r²SCAN predicts that Cr₂FeSe₄ [Fd-3m] (on the lattice of FeCr2S4) has a total magnetic moment per atom of 0.30 μ_B/atom. WC gives Cs4CdNi3F12 [R-3m] (+3.6% biaxial strain in the (0001) plane) a total magnetic moment per atom of 0.30 μ_B/atom. GGA-PBE gives CNTiV [P3m1] (on the lattice of TiNbCN) a total magnetic moment per atom of 0.28 μ_B/atom. GGA-PBEsol predicts that Co₄Fe₃Pd₄Pt [Pmm2] (-2.25% biaxial strain in the (010) plane, other dimensions held) has a total magnetic moment per atom of 1.41 μ_B/atom. rSCAN gives Mn₃Ni₅ [Im-3m] a total magnetic moment per atom of 1.82 μ_B/atom. WC gives full-Heusler Co₂SiV a total magnetic moment per atom of 0.67 μ_B/atom. r²SCAN gives Al₂Co [P-3m1] (at 4 GPa) a total magnetic moment per atom of 0.26 μ_B/atom. LDA (VWN) gives Co₂EuSi₂ [I4/mmm] (-2% biaxial strain in the (001) plane) a total magnetic moment per atom of 1.36 μ_B/atom. GGA-PBEsol predicts that CuKN₂V [P-4m2] (-1.5% biaxial strain in the (001) plane) (remark: doubtful) has a total magnetic moment per atom of 0.13 μ_B/atom. GGA-PBE gives S₅V₂ [Cmmm] a total magnetic moment per atom of 0.12 μ_B/atom. PBE+D3(BJ) gives Ti2Pd3AlBr2 [I-4m2] (on the lattice of Ti2Pd3AlI2) a total magnetic moment per atom of 0.19 μ_B/atom. RPBE gives B2 CuZr (remark: doubtful) a total magnetic moment per atom of 0.00 μ_B/atom. r²SCAN predicts that CrCuS₄Ti [Ima2] has a total magnetic moment per atom of 0.43 μ_B/atom. HSEsol gives CoLi₂Mn₃O₈ [R3m] (+1% biaxial strain in the (0001) plane) a total magnetic moment per atom of 0.43 μ_B/atom. GGA-PBEsol gives Co₅Ir [Amm2] a total magnetic moment per atom of 1.36 μ_B/atom. r²SCAN predicts that FeKO₃Rb₂ [C2/m] has a total magnetic moment per atom of 0.00 μ_B/atom. GGA-PBE gives BiCCr₃ [Cmcm] a total magnetic moment per atom of 0.00 μ_B/atom. HSE gives a two-dimensional structure of CrPb₂Te₆W a total magnetic moment per atom of 0.23 μ_B/atom. LDA gives GeNi₄O₈Si [F-43m] (-4.5% biaxial strain in the (001) plane, other dimensions held) a total magnetic moment per atom of 0.57 μ_B/atom. GGA-PBEsol predicts that CuMg₃S₄ [P-6m2] (remark: doubtful) has a total magnetic moment per atom of 0.12 μ_B/atom. r²SCAN predicts that Ni₂O₁₅Sr₅V₃ [P-3m1] has a total magnetic moment per atom of 0.12 μ_B/atom. r²SCAN gives rock-salt MnO [Fm-3m] (remark: not the ground state) a total magnetic moment per atom of 2.50 μ_B/atom. GGA-PBE predicts that BiFe₂O₆Ti [R3] (at 12 GPa) has a total magnetic moment per atom of 0.00 μ_B/atom. LDA gives As₂FeV [P-3m1] a total magnetic moment per atom of 0.29 μ_B/atom.